r2SCAN+rVV10 run on a free-standing (011) film of 7 cation layers cut from polar orthorhombic (Pca21) Hf0.5Zr0.5O2, polar axis c, Hf and Zr in alternate planes, bare (remark: this method missed its lab check; it may have no barrier to the lower form; only metastable) finished: change from the bulk in the spacing between cation layers 1 and 2 (counted from the polarization's positive face) = -24.3 %, change from the bulk in the spacing between cation layers 2 and 3 (counted from the polarization's positive face) = 14.0 %, change from the bulk in the spacing between cation layers 3 and 4 (counted from the polarization's positive face) = -2.3 %, change from the bulk in the spacing between cation layers 4 and 5 (counted from the polarization's positive face) = -1.3 %, change from the bulk in the spacing between cation layers 5 and 6 (counted from the polarization's positive face) = 8.4 %, change from the bulk in the spacing between cation layers 6 and 7 (counted from the polarization's positive face) = -15.2 %
DFT (LDA) run on wz-AlN:Mg,Hf with 8.33% Mg and 8.33% Hf as percentages of all cation sites, zero stress, one Al40Mg4Hf4N48 special quasirandom structure (SQS) finished: static permittivity perpendicular to c (at fixed strain) = 8.66, static permittivity along c (at fixed strain) = 11.28
DFT-r2SCAN run on beta-trisilicon tetranitride, (C_N + H_i) complex, most stable configuration of each charge state (remark: the pair may not be bound; not checked against measurements) finished: lowest principal value of the elastic dipole (positive if it expands the crystal) (charge +2, Fermi level at the valence band top) = -9.4 eV, middle principal value of the elastic dipole (positive if it expands the crystal) (charge +2, Fermi level at the valence band top) = 14.5 eV, highest principal value of the elastic dipole (positive if it expands the crystal) (charge +2, Fermi level at the valence band top) = 14.5 eV
ωB97M-V//ωB97X-D3(BJ) run on gaseous Si, name: silicon atom (remark: not checked against measurements) finished: adiabatic electron affinity = 1.28 eV